Simulation summary

Within PET-MAD-S 1.6 (machine-learned potential), neutral copper on the aluminum site (next to 6 Al and 6 Cu) in NiCu2Al2 (R3m, #160) (35-atom cell, from the pure elements) is found to have an energy of formation of -0.16 eV. Within r²SCAN, a neutral phosphorus vacancy (next to 1 Hf and 8 Ti) in HfTi3P2 (I4mm, #107) (30-atom cell, from the pure elements) is found to have an energy of formation of 5.06 eV. Within GGA-PBEsol, a neutral Co-on-Nb antisite in Nb2Co3Cu (R-3m) (24-atom cell, from the pure elements) is found to have an energy of formation of 0.57 eV. Within HSE06, neutral bismuth on the arsenic site in Ga4AsBi3 (P-43m, #215) (32-atom cell, from the pure elements) (remark: doubtful: it includes the strain energy of another functional's geometry) is found to have an energy of formation of 0.49 eV.